fourth intermediate in the aqueous cleavage of the W-O bond of WO2(OH)-OWO2OH (a cluster model of WO3) by H2O2 (keeping its O-O bond), 3 further explicit waters, etchant at 1 mol/L, a path on which the metal first binds the new group; at this point: with the bond whole and a new group other than water on the metal; ωB97M-V/SMD//B3LYP-D4; Wiberg bond index of the W–O bond to the leaving group: 0.21; IAO charge on the central W atom: 2.13 e; partial charge on the leaving oxygen from intrinsic atomic orbital analysis: -0.83 e